1. Al5As3Sb2 (Imm2), +3% biaxial strain in the (001) plane: SCAN strain energy Es 13.89 meV atom⁻¹, avg. in-plane stress (+ = tension) 2.873 GPa
2. AuTlBr4 (No. 12), -1.5% biaxial strain in the (010) plane: LDA strain energy Es 1.573 meV atom⁻¹, avg. in-plane stress (+ = tension) -0.538 GPa
3. wurtzite boron phosphide, +1% uniaxial strain along [11-20]: PBEsol strain energy Es 1.373 meV atom⁻¹, uniaxial stress (+ tensile, − compressive) 3.916 GPa
4. zinc-blende ZnSe (F-43m), -1% biaxial strain in the (110) plane: TM strain energy Es 2.572 meV atom⁻¹, avg. in-plane stress (+ = tension) -1.443 GPa